When Ga2AlAsSb2 [Imm2] (-2% biaxial strain in the (001) plane) is calculated with PET-MAD-S 1.6 (machine-learned potential), the E_strain is 5.933 meV atom⁻¹ and the mean in-plane normal stress in the tension-positive convention is -1.829 GPa.
In the lab, Ni (Fm-3m) shows a Debye temperature of 450 K (low-temperature value). We ran PBEsol on Ni [Fm-3m] and found that its Debye temperature Θ_D from the average sound velocity is 513.1 K.
We ran PBE on ZrTiSi₄ [F222] (+2.4% biaxial strain in (001), no Poisson relaxation) and found that its DOS within ~0.2 eV of E_F is 0.377 states/eV per atom and its mean in-plane normal stress in the tension-positive convention is 6.561 GPa.
In the lab, ZnSe (F-43m) shows a formation enthalpy of -159.1 kJ/mol (298 K). We ran PBE on hexagonal zinc selenide and found that its formation enthalpy is -0.70 eV atom⁻¹.
When Mg5STe4 [R3m] is calculated with PBE, the reciprocal of the direction-averaged inverse hole effective mass is 0.477 mₑ.
We ran PET-OMat-S (machine-learned potential) on MgCd₅S₆ [P31m] and found that its volume per atom is 25.6 A^3/atom.
When HfTa2C3 [P-3m1] is calculated with WC, the DOS within ~0.2 eV of E_F is 0.273 states/eV per atom.
When HfSiGeO₆ [P2] is calculated with LDA (remark: doubtful), the reciprocal of the direction-averaged inverse hole effective mass is 2.488 mₑ.
In experiments on AlP (F-43m), the smallest direct gap is 3.62 eV (zincblende, 298 K). When B3 aluminum phosphide is calculated with HSE06@PBE, the calculated minimum vertical band gap is 3.972 eV.
When In₂BAlN₄ [I4̄] (+2% biaxial strain in (001), no Poisson relaxation) is calculated with PBE+D4, the calculated VBM–CBM gap is 1.21 eV.
When HfNbV₂O₈ [P2/m] (biaxial ε_∥ = +1.5%, (001) plane) is calculated with LDA, the a is 4.680 Å, the lattice parameter b is 3.056 Å, the c-axis lattice parameter is 9.043 Å, the volumetric mass density is 6.437 g cm⁻³, the average nearest-neighbour interatomic distance is 1.947 Å and the shortest Hf–neighbor distance in the first coordination shell is 2.036 Å.
We ran r2SCANh on Ga₂AlPAs₂ [Imm2] and found that its calculated minimum vertical band gap is 2.120 eV.
We ran PBEsol+D3(BJ) on InGaS₂ [R3m] (lattice fixed to that of InGaSe₂) and found that its compression modulus is 14 GPa.
We ran SevenNet-l3i5 (machine-learned potential) on RuCoSi₄ [R3̄m] and found that its single-crystal elastic constant C11 is 169.7 GPa, its single-crystal elastic constant C12 is 137.2 GPa, its single-crystal elastic constant C13 is 149.1 GPa, its single-crystal elastic constant C33 is 225.1 GPa and its single-crystal elastic constant C44 is 56.54 GPa.
When AuAg₂PdIn [R3m] is calculated with MACE-MPA-0 (machine-learned potential), the volume per atom is 18.6 A^3/atom.
When CrWN₂ [P3̄m1] (+2% axial strain along [0001] at fixed cross-section) is calculated with revTPSS (remark: doubtful), the DOS within ~0.2 eV of E_F is 0.659 states/eV per atom and the ⟨v_F⟩ is 4.543 10⁵ m/s.